At the HSE06 level, YZrCo<sub>2</sub> in P4/mmm, No. 123 shows a magnetic moment per atom of 0.37 μB per atom.
According to LDA, ReW2TaSe8 in Pmm2 has a magnetic moment per atom of 0.00 μB per atom.
According to PBEsol, the FeCo<sub>4</sub>Ni (11-20) surface in P3m1, No. 156 (d<sub>slab</sub> = 6.1 Å) has a magnetic moment per atom of 1.74 μB per atom.
According to PBEsol+SOC, Mn<sub>9</sub>SiGe<sub>2</sub> in P-3m1, No. 164 has a magnetic moment per atom of 1.75 μB per atom.
According to PBEsol+SOC, Co<sub>2</sub>PdCuO in P4/mmm, No. 123 has a magnetic moment per atom of 0.56 μB per atom.
According to HSE06, the FePt<sub>4</sub> (110) surface in I4/m, No. 87 (d<sub>slab</sub> = 4.3 Å) has a magnetic moment per atom of 1.10 μB per atom.
According to HSE06, Ti<sub>4</sub>Ir<sub>2</sub>Co in R-3m, No. 166 has a magnetic moment per atom of 0.15 μB per atom.
At the HSE06 level, the (010) surface of Cr2Pd6Ni in Fmmm (11.1 Å film) (remark: not the ground state) shows a magnetic moment per atom of 0.87 μB per atom.
At the r2SCAN level, the (100) surface of FePd6Zn5 in C2/m (6.5 Å film) shows a magnetic moment per atom of 0.31 μB per atom.
At the HSE06 level, a (10-10)-oriented film of MgPd<sub>3</sub>Cu<sub>2</sub> (~7 Å slab cut parallel to {211} of the cubic parent structure, with Ni occupying the outermost Cu sites) shows a magnetic moment per atom of 0.17 μB per atom.
According to HSE06, the BaMn<sub>2</sub>Ge<sub>2</sub> (101) surface in I4/mmm, No. 139 (d<sub>slab</sub> = 3.8 Å) has a magnetic moment per atom of 1.60 μB per atom.
At the r2SCAN level, the CoCu<sub>6</sub>Al (11-20) surface in R-3m, No. 166 (d<sub>slab</sub> = 8.0 Å) shows a magnetic moment per atom of 0.24 μB per atom.
According to PBEsol, a (001)-oriented film of Ti<sub>2</sub>Co<sub>7</sub> (approximately 12 Å thick) has a magnetic moment per atom of 0.86 μB per atom.
According to PBEsol, Ba<sub>2</sub>SrFe<sub>2</sub>SnO<sub>9</sub> in P-3m1, No. 164 has a magnetic moment per atom of 0.52 μB per atom.
At the PBEsol level, the (010) surface of Sc2Fe2CSn2 in C2/m (8.4 Å film) shows a magnetic moment per atom of 0.35 μB per atom.
According to HSE06, the (001) surface of MnCu2Zn6 in C2/m (11.3 Å film) (remark: not the ground state) has a magnetic moment per atom of 0.45 μB per atom.